First-principles data

Q: What does DFT-r2SCAN give for Cu₄Sr₃Ge₄ (Immm)?
A: The elastic stiffness C11 is 134 GPa, the elastic stiffness C12 is 35.7 GPa, the elastic stiffness C13 is 47.0 GPa, the elastic stiffness C22 is 100 GPa, the elastic stiffness C23 is 44.9 GPa and the elastic stiffness C33 is 126 GPa.

Q: What does DFT-r2SCAN give for ZnZr₁₂Mg₃ (P4/mmm)?
A: The E_f is 0.01 eV atom⁻¹.

Task: estimate the r2SCAN+U result for MgMnF4 (P21/c).
Answer: Pugh's ratio B/G 2.43, longitudinal sound velocity vL 6.47 km/s, transverse acoustic velocity 3.33 km/s, mean sound velocity vm 3.73 km/s, Debye characteristic temperature 486 K and minimum lattice thermal conductivity 1.4 W/(m K)

Task: estimate the DFT-r2SCAN result for RuLa₃Ca (Pm-3m).
Answer: reflectance at 450 nm 47 %, reflectance at 550 nm 51 %, reflectance at 633 nm 48 % and reflectance at 650 nm 49 %

Q: What does DFT-r2SCAN give for Be₂Y₂GeO₇ (P-42₁m)?
A: The average Bader volume of Y is 12.4 Å^3, the average Bader volume of Be is 1.3 Å^3, the average Bader volume of Ge is 7.1 Å^3 and the average Bader volume of O is 13.7 Å^3.

Q: What does r2SCAN shifted to the HSE06 gap + SOC give for Bi₂TlCl₇ (P-1)?
A: The photon energy at which the direct absorption coefficient reaches 1 μm⁻¹ is 3.42 eV, the calculated absorption onset energy minus bandgap is 0.08 eV, the photon energy at which the direct absorption coefficient reaches 10 μm⁻¹ is 3.67 eV, the direct absorption coefficient at 589 nm is 0.00 per μm and the ideal solar cell efficiency η (thickness L = 0.5 μm, direct absorption) is 1.5 %.

Q: What does DFT-r2SCAN give for PtTa₂ (Fmmm)?
A: The reflectance at 450 nm is 58 %, the reflectance at 550 nm is 57 %, the reflectance at 633 nm is 57 % and the reflectance at 650 nm is 57 %.

Task: estimate the DFT-r2SCAN result for MnAu3 (Pmmn).
Answer: modulus of rigidity 31.1 GPa, Young's modulus 86.7 GPa, lateral contraction ratio ν 0.39, ρ_calc 15.8 g/cm3, K 136 GPa and universal anisotropy index (5G_V/GR + KV/KR − 6) 0.32

Q: What does DFT-r2SCAN give for Nb₂RbPS₁₀ (Pc)?
A: The bulk modulus K is 16 GPa.

Q: What does DFT-r2SCAN give for Ga₃Cu₄MgCa₂ (P-4m2)?
A: The free-carrier plasma frequency is 5.48 eV, the square root of the mean-square Fermi velocity is 6.84 ×10⁵ m/s, the ρ·λ is 11.7 ×10⁻¹⁶ Ω m², the lowest plasma frequency ωp is 4.20 eV, the maximum plasma frequency is 6.03 eV and the ρ × λ (best axis) is 9.71 ×10⁻¹⁶ Ω m².

Task: estimate the DFT-r2SCAN result for ScRu6As4 (P-6m2).
Answer: E_f -0.44 eV atom⁻¹

Task: estimate the DFT-r2SCAN result for Mg5NiAg (P4/mmm).
Answer: volume-normalized absorption cross section of a small nanosphere in water (400–700 nm) 13 μm²/μm³ and volume-normalized absorption cross section of a small nanosphere in water (700–1350 nm) 3.8 μm²/μm³

Task: estimate the DFT-r2SCAN result for CuPdSrAs₂ (P4/nmm).
Answer: shortest Pd–As distance 2.52 Å, shortest Cu–As distance 2.54 Å and shortest Sr–As distance 3.32 Å

Q: What does r2SCAN+rVV10 give for PuKGeSe₄ (P2₁)?
A: The hull distance is 0.0 meV atom⁻¹, the E_coh is 4.00 eV atom⁻¹, the ρ_calc is 5.55 g/cm3 and the formation energy with SOC is -1.200 eV atom⁻¹.

Q: What does DFT-r2SCAN give for AmNaO₂ (I4₁/amd)?
A: The DOS at EF with SOC is 0.58 per eV per atom.

Task: estimate the DFT-r2SCAN result for In₃PtSr (I4mm).
Answer: cell volume per atom 25.7 Å³/atom